DFT results

Calculations on a metal with a share of the trapped electrons at interstitial H (charge -1; with two electrons trapped on metals) in InGaZnO4 in a low-density amorphous state at 4.75 g/cm³ with r2SCAN ΔSCF (remark: not checked against measurements; a learned potential made the glass; without the cell's charged background, about 0.2 eV higher per unit of positive charge; some sites may ionize in a larger cell; some sites aren't minima in HSE06; some sites include a lasting rearrangement of the glass; most sites are probably less stable than at charge +1) yield a site-averaged Zn 2p CLS (8 Zn sites, site BE minus mean Zn BE in the defect-free film) of -0.15 eV, a Zn 2p BE shift vs. the defect-free film's Zn mean (lowest of 8 Zn sites) of -0.43 eV and a shift in Zn 2p core-electron binding energy (ΔCEBE) from the Zn average of the film without defects, maximum of 8 zinc sites of 0.23 eV. Calculations on H2* → 2 H* on O-precovered Ir(211) (9.1 O/nm²) (surface cell area 1.09 nm²) with r2SCAN+rVV10//rev-vdW-DF2 (remark: not checked against measurements; a pose with a barely broken bond is lower; an adsorbed state may be short-lived; the layer rearranges into a lower form than its reference; the layer has a lower arrangement that the search missed; the search may have missed a lower arrangement of the layer) yield a reaction energy for separately adsorbed reactants and products of -1.14 eV.